Computed values

CdZnCsBO3Cl2 in R3, No. 146 was studied in LDA+U, where its mh* (harmonic average over directions) equals 2.440 m_0.
Within DFT-PBEsol, Sb2ScAlO6 in R3m, No. 160 (remark: doubtful) is found to have a mh* (harmonic average over directions) of 1.521 m_0.
Mg5CaP4 in P-3m1, No. 164 was studied in r2SCAN+D3(BJ)-ATM, where its mh* (harmonic average over directions) equals 0.361 m_0.
TaNaOCl4 in C2, No. 5 was studied in DFT-PBEsol (remark: doubtful), where its mh* (harmonic average over directions) equals 1.994 m_0.